Compound	System	Functional	Result
(Li, Ta)-codoped GaN in the rocksalt structure (8.33% and 8.33% of cation sites, respectively)	σ = 0, single SQS configuration, Ga40Li4Ta4N48	r2SCAN+rVV10	average Bader charge of Ga 1.75 e; average Bader charge of Ta 2.65 e; average Bader charge of Li 0.89 e; average Bader charge of N -1.75 e
(Be, Zr) co-doped layered hexagonal GaN with 25% Be and 25% Zr on the cation sites, layers held flat	σ = 0, single SQS configuration, Ga24Be12Zr12N48	r2SCAN+rVV10	average Bader charge of Ga 1.66 e; average Bader charge of Be 1.73 e; average Bader charge of Zr 2.31 e; average Bader charge of N -1.84 e